CuGa3Ge [P3121]
functional: optPBE-vdW
D(E) averaged from about 0.4 eV below to about 0.4 eV above E<sub>F</sub>: 0.332 states/eV per atom

ordered Cd<sub>0.75</sub>Hg<sub>0.25</sub>S [Pm-3m]
functional: RPA@r²SCAN
formation enthalpy: -0.60 eV per atom

(10-10) Ni<sub>3</sub>Sr<sub>2</sub> surface [P-3m1], thickness t = 10.5 Å
functional: HSE06
remark: doubtful: the cells may be in different spin or electronic states, so their differences needn't come from the stated change
work function: 2.86 eV

FeMn [P-6m2], aluminum dopant on an iron site, sublattice concentration 1/18
functional: HSE06
D(E) averaged from about 0.4 eV below to about 0.4 eV above E<sub>F</sub>: 0.743 states/eV per atom

La<sub>2</sub>LuO<sub>6</sub>Y [P2<sub>1</sub>/c], strontium dopant on a lanthanum site, sublattice concentration 1/8
functional: PBEsol
remark: doubtful
total spin moment per cell: 0.862 μ_B
largest local magnetic moment (spin contribution): 0.057 μ_B

Ge<sub>2</sub>TiZr<sub>2</sub> [P4/mbm]
functional: r2SCAN
unit-cell parameter a: 6.966 Å
lattice parameter c: 3.802 Å

Ge<sub>4</sub>NiPt<sub>3</sub>Ti<sub>4</sub> [R3m], palladium dopant on a nickel site, sublattice concentration 1/4
functional: HSEsol
calculated largest E<sub>g</sub> near the Fermi energy: 1.200 eV
calculated gap between the highest occupied and lowest unoccupied levels: 1.200 eV

Mn2Ge [P63/mmc], As substituting for Mn (11-fold site), 1 in 24
functional: PBEsol
D(E) averaged from about 0.4 eV below to about 0.4 eV above E<sub>F</sub>: 0.931 states/eV per atom
near-E<sub>F</sub> spin polarization: -14.83 %
largest local magnetic moment (spin contribution): 2.195 μ_B